At the LDA level, WMoSe₂Te₂ [P2₁/m] shows a density of states within about 0.4 eV of the Fermi level of 0.320 states/eV per atom.
According to PBE, Ta₃AlC₂ [P6₃/mmc] (-1% uniaxial strain parallel to [11̄00]) has a density of states within about 0.4 eV of the Fermi level of 0.193 states/eV per atom, an energy relative to the unstrained cell of 1.672 meV/atom and a uniaxial stress, positive in tension of -4.054 GPa.
According to PBE+D3, Si₅GeP₈ [Pm] has a density of states within about 0.4 eV of the Fermi level of 0.131 states/eV per atom.
At the PBEsol level, Co₃Pd [Imm2] (FM ordering) shows a density of states within about 0.4 eV of the Fermi level of 1.003 states/eV per atom, a spin polarisation near the Fermi level of -70.33 % and a largest spin moment on one atom of 1.882 μB.
At the PBE+D3(BJ) level, TaSSe [R3m] shows a density of states within about 0.4 eV of the Fermi level of 0.464 states/eV per atom.
According to r2SCAN+rVV10, Ti₂SSe₃ [P3̄m1] (P3̄m1 site ordering, fraction of unlike pairs = 12%) has a density of states within about 0.4 eV of the Fermi level of 0.251 states/eV per atom.
At the LDA level, MoReS4 [P-3m1] shows a density of states within about 0.4 eV of the Fermi level of 0.451 states/eV per atom.
At the SCAN level, Ta₂NbCN₂ [Cm] shows a density of states within about 0.4 eV of the Fermi level of 0.220 states/eV per atom.
At the LDA level, TaNbCN [R3m] shows a density of states within about 0.4 eV of the Fermi level of 0.307 states/eV per atom.
According to PBE, TaZr₂C₃ [P6̄m2] has a density of states within about 0.4 eV of the Fermi level of 0.249 states/eV per atom.
According to PBE, BaZrNi8Sn2 [Cmmm] (-2.25% uniaxial strain along [100]) has a density of states within about 0.4 eV of the Fermi level of 0.957 states/eV per atom, an energy relative to the unstrained cell of 3.269 meV/atom and a uniaxial stress, positive in tension of -2.762 GPa.
At the RPBE level, Ni₃GeSi₂ [Pmm2] (biaxial ε∥ = +2%, (001) plane) shows a density of states within about 0.4 eV of the Fermi level of 0.310 states/eV per atom.
At the PBE level, SrPbRu₂O₆ [Imm2] shows a density of states within about 0.4 eV of the Fermi level of 0.512 states/eV per atom, a spin polarisation near the Fermi level of -32.22 % and a largest spin moment on one atom of 1.016 μB.
At the PBEsol level, RuCo₂Ni₂Si₁₀ [R3m] shows a density of states within about 0.4 eV of the Fermi level of 0.287 states/eV per atom.
At the PBEsol level, violarite (FeNi₂S₄) (biaxial ε∥ = -1.5%, (110) plane) shows a density of states within about 0.4 eV of the Fermi level of 0.530 states/eV per atom, an energy relative to the unstrained cell of 4.375 meV/atom and a mean in-plane stress, positive in tension of -3.144 GPa.
According to PBE, Pd₄Ni₄Ge₃Si₅ [Pm] (constrained to the Co₄Ni₄Ge₃Si₅ lattice) has a density of states within about 0.4 eV of the Fermi level of 0.265 states/eV per atom.
According to PBE, PdAu₄Cu₃Sn₄ [C2/m] (-0.8% uniaxial strain parallel to [010]) has a density of states within about 0.4 eV of the Fermi level of 0.350 states/eV per atom, an energy relative to the unstrained cell of 0.420 meV/atom and a uniaxial stress, positive in tension of -0.776 GPa.
At the PBEsol level, Ag₆AsPO₈ [P23] (remark: doubtful) shows a density of states within about 0.4 eV of the Fermi level of 0.080 states/eV per atom.
According to optB88-vdW, ZrSi₅C₃Ge₃ [P3m1] has a density of states within about 0.4 eV of the Fermi level of 0.301 states/eV per atom.
According to PBEsol, LaGdB12 [Fm-3m] (+1% uniaxial strain along [110]) has a density of states within about 0.4 eV of the Fermi level of 0.367 states/eV per atom, a spin polarisation near the Fermi level of -68.77 %, a largest spin moment on one atom of 6.619 μB, an energy relative to the unstrained cell of 0.664 meV/atom and a uniaxial stress, positive in tension of 2.197 GPa.
At the PBE level, CrTeO₆ [Pmn2₁] shows a density of states within about 0.4 eV of the Fermi level of 0.329 states/eV per atom.
At the rVV10 level, WMoSi₄ [Cmme] (biaxial ε∥ = -1%, (010) plane) shows a density of states within about 0.4 eV of the Fermi level of 0.126 states/eV per atom.
According to r2SCAN, TaPt₃Se₈ [P2/m] (+3.6% biaxial strain in (100), no Poisson relaxation) (remark: doubtful: the average over energy may be far from the value at the Fermi level itself, and can even change the other way) has a density of states within about 0.4 eV of the Fermi level of 0.348 states/eV per atom.
At the r2SCAN+D4 level, As₂AlB₃N₆ [P3m1] (pressure: 1 GPa) shows a density of states within about 0.4 eV of the Fermi level of 0.174 states/eV per atom.
According to PBEsol+U, MgCuO₂ [Amm2] has a density of states within about 0.4 eV of the Fermi level of 0.276 states/eV per atom.
According to LDA (VWN), Ta₂VN₃ [P6̄m2] has a density of states within about 0.4 eV of the Fermi level of 0.385 states/eV per atom.
According to PBEsol, Hf₂Zr₅N₇ [C2/m] has a density of states within about 0.4 eV of the Fermi level of 0.313 states/eV per atom.
According to PBE, γ-Ni (FM ordering) (remark: doubtful: the average over energy may be far from the value at the Fermi level itself, and can even change the other way) has a density of states within about 0.4 eV of the Fermi level of 1.530 states/eV per atom and a spin polarisation near the Fermi level of -69.75 %.
According to RPBE, SrLa2Sn3O9 [P-3m1] has a density of states within about 0.4 eV of the Fermi level of 0.441 states/eV per atom.
According to revPBE, TaSTe [F4̄3m] (constrained to the ReSTe lattice) (remark: doubtful) has a density of states within about 0.4 eV of the Fermi level of 0.665 states/eV per atom.
According to PBE+D3(BJ), Zr₂TiSnTe₈ [P2/m] (+2% uniaxial strain parallel to [100]) has a density of states within about 0.4 eV of the Fermi level of 0.428 states/eV per atom, an energy relative to the unstrained cell of 1.093 meV/atom and a uniaxial stress, positive in tension of 0.818 GPa.
At the PBE level, Al4ZrC4 [P-3m1] (+1.5% shear strain between [11-20] and [0001]) shows a density of states within about 0.4 eV of the Fermi level of 0.120 states/eV per atom, an energy relative to the unstrained cell of 0.946 meV/atom and a shear stress of 1.708 GPa.